First-principles data

We ran HSE06 on cubic Co1 Fe1 Si1 W1 in F-43m (keeping the NbFeCoSi lattice) and found that its calculated VBM–CBM gap is 0.00 eV.